Simulation summary

Q: What does DFT-PBEsol give for CaGe$_3$Se$_2$S$_2$ [P4/mmm, tetragonal]?
A: The bulk modulus B is 65 GPa.

Q: What does SevenNet-0 (machine-learned potential) give for HfWN$_2$ [P$\bar{6}$m2, hexagonal]?
A: The bulk modulus B is 286 GPa.

Q: What does PET-MAD-S 1.6 (machine-learned potential) give for In$_2$CS [R3m, rhombohedral]?
A: The bulk modulus B is 73 GPa.

Q: What does MACE-MPA-0 (machine-learned potential) give for BFN [P4/mmm, tetragonal]?
A: The bulk modulus B is 138 GPa.

Task: estimate the DFT-PBEsol result for palladium [Fm$\bar{3}$m, cubic].
Answer: bulk modulus B 204 GPa
Measurements on it find a bulk modulus of 180 GPa (fcc).

Q: What does DFT-PBEsol give for In2PAs [P-4m2]?
A: The bulk modulus B is 61 GPa.

Q: What does SevenNet-l3i5 (machine-learned potential) give for GaWN$_2$ [P6$_3$/mmc, hexagonal]?
A: The bulk modulus B is 450 GPa.

Q: What does Tersoff (force field) give for ordered Si$_{0.5}$Ge$_{0.5}$ [Cm, monoclinic]?
A: The bulk modulus B is 86 GPa.

Q: What does DFT (LDA) give for Y$_3$AlN$_4$ [R$\bar{3}$m, rhombohedral]?
A: The bulk modulus B is 192 GPa.

Task: estimate the PET-OMat-S (machine-learned potential) result for Mn$_3$PtAu$_2$Sb$_3$ [P3m1, trigonal].
Answer: bulk modulus B 88 GPa

Task: estimate the PET-OMat-S (machine-learned potential) result for CoNi$_3$B$_2$ [Fmm2, orthorhombic].
Answer: bulk modulus B 257 GPa

Task: estimate the DFT-PBEsol result for Al2Ti [Fm-3m].
Answer: bulk modulus B 75 GPa